- ScRhAu₂ in P4/mmm, No. 123, under uniaxial strain of +1.5% in the [110] direction: PET-MAD-S 1.6 (machine-learned potential) lowest optical phonon at the zone centre (negative if imaginary) 91.00 cm⁻¹
- Nb₅Ag in P4/mmm, No. 123, using the Nb₅Cu cell parameters: r2SCAN meta-GGA lowest optical phonon at the zone centre (negative if imaginary) 73.20 cm⁻¹
- silicon(IV) oxide in C222₁, No. 20: DFT (PBEsol) lowest optical phonon at the zone centre (negative if imaginary) 40.92 cm⁻¹, mean electronic relative permittivity 2.228, long-wavelength refractive index (mean over directions) 1.493; vs experimental value: SiO2 (amorphous): refractive index = 1.46 (infrared); SiO2 (phase not stated): electronic permittivity = 2.3 (square of refractive index)
- NaAgO in Cmme, No. 67: HSE06 hybrid DFT computed smallest direct gap 2.330 eV
- Cd2Sn2PAs3 in C2: SOGGA bulk modulus 59 GPa
- β-nickel monoaluminide, strained +1.5% in shear between [110] and [001]: r2SCAN meta-GGA mean distance to the nearest neighbour 2.462 Å, shortest distance from Ni to its first shell of neighbours 2.462 Å, longest distance from Ni to its first shell of neighbours 2.497 Å
- Ti₇Cr in Cmmm, No. 65: HSE06 hybrid DFT density of states within about 0.2 eV of the Fermi level 0.834 states/eV per atom
- MgLa₂GeO₆ in R3̄, No. 148: HSE06 hybrid DFT (remark: doubtful: it includes the strain energy of another functional's geometry) energy of formation -2.9 eV/atom
- LaYSnSe in R3m, No. 160: r2SCAN meta-GGA (remark: doubtful) resistivity from phonons at 300 K (in the basal plane) 47.46 μΩ cm, resistivity from phonons at 300 K (along c) 62.60 μΩ cm, electron-phonon coupling constant λ 0.187, electrons' mean free path at 300 K 10.43 nm
- ordered Sn₀.₂Si₀.₈C in R3m, No. 160: DFT-LDA computed band gap 0.4 eV
- Sc₂HfN in Immm, No. 71: DFT (PBEsol) transverse speed of sound in a polycrystal 2.382 km/s, elastic Debye temperature 306.6 K
- YAgSe₂ in C2/m, No. 12, -1% isotropic strain within the (010) plane: r2SCAN meta-GGA longest distance from Y to its first shell of neighbours 2.883 Å, strain normal to the (010) plane 0.690 %